Task: estimate the r2SCAN result for DyNi2O6 (P-31m) (remark: doubtful).
Answer: electron effective mass 5.58 electron masses

Task: estimate the mBJ result for MgSc2O4 (R3m).
Answer: electron effective mass 1.31 electron masses

Q: What does SCAN give for ordered In0.25Al0.75Sb (P-4m2)?
A: The electron effective mass is 0.15 electron masses.

Q: What does r2SCAN give for Li2ZnSiS4 (Pmn21)?
A: The electron effective mass is 0.31 electron masses.

Task: estimate the r2SCAN+SOC result for GaBPSb (I212121) (remark: doubtful: the gap is so narrow that the bands may be inverted).
Answer: electron effective mass 0.28 electron masses

Q: What does HSE06 give for CuInBr4 (I-4)?
A: The electron effective mass is 0.42 electron masses.

Task: estimate the r2SCAN result for Li2CdI4 (I-42m).
Answer: electron effective mass 0.45 electron masses

Q: What does MS0 give for ordered Mo0.5W0.5Se3 (P4/n)?
A: The electron effective mass is 0.95 electron masses.